Compound  Case  Method  Remark  Adsorption energy difference from the bare surface (positive if weaker) [eV]
O adatom on Ir(111) at an hfac precoverage of 1.9×10¹⁴ cm⁻²  1.61 nm² cell, hfac: hexafluoroacetylacetonate  rev-vdW-DF2  this method missed its lab check on clean surfaces; the clean surface's cell may differ in width  0.13
Si3H8* on Co/Si-terminated CoSi(100) precovered with 3.4 CH2CHCH2/nm²  periodic surface cell of 1.17 square nanometres  rev-vdW-DF2  this method missed its lab check on clean surfaces; the layer rearranges into a higher form than its reference, and a lower one may exist; it may split as it lands; an adsorbate has partly split; an adsorbed state may be short-lived  1.82